Simulation summary

With TASK on r2SCAN geometries, we obtain for MgZnO2 (Pmc21) with Ce on 6.25% of the Zn sites (1.3×10²¹ cm⁻³) (ordered alloy, periodic array of neutral dopants, at the undoped r2SCAN lattice, no spin-orbit coupling) (remark: not checked against measurements) a VBM energy of the doped crystal relative to the pristine VBM, after alignment at the host cores of -0.038 eV, a band-unfolding weight of the VBM state of 89 %, a Ce contribution to the valence band maximum of 0.0 %, a valence band edge spin splitting (minority minus majority) of 0.000 eV, a ΔE_CBM (doped minus undoped, host cores aligned) of -0.030 eV and a fraction of spectral weight preserved at the conduction band edge of 88 %.